Computed values

aqueous [Cu(C2H3N3)(H2O)5]²⁺ (octahedral, doublet, ligand bound by 1 ring N, protonated at ring N; ligand, in any protonation state: 1,2,4-triazole) was studied in ωB97M-V/SMD//B3LYP-D4 with no outer waters, where its Cu–N(ring) WBI equals 0.27, its lowest Wiberg index between copper and an aqua ligand equals 0.07 and its largest Cu–water Wiberg bond order equals 0.17.